Simulation summary

crystal & space group & case & theory & remark & result \\
\hline
BeSe & F-43m & in tension along [110], other stresses relaxed & DFT (r2SCAN) & - & smallest beryllium–selenium separation at maximum stress between atoms that were neighbours at zero strain 2.19 Å; longest Be-Se distance at maximum stress among pairs that are neighbours in the undeformed lattice 2.54 Å \\
pristine Si$_{0.5}$Ge$_{0.5}$(100) with buckled dimers in a p(2×2) arrangement & - & O atom (bonded to O, and to Ge of the surface) of intact adsorbed O2, coverage 0.82 per nm² & r²SCAN ΔSCF on r²SCAN+rVV10 geometries & one random arrangement of the alloy; at best metastable, as a reacted form is lower; less sure, as electrons probably drifted into a level that the hole pulls down & O 1s core ionization energy (relative to the vacuum level of the surface with no adsorbate, calibrated using one experimental peak) 535.96 eV \\